Q: What does B2GP-PLYP-D3(BJ)//ωB97X-D3(BJ) give for the gas-phase dissociative ionization e⁻ + SiHClI → SiClI⁺ + H + 2 e⁻ (remark: not checked against measurements)?
A: The thermochemical onset at 0 K is 11.02 eV.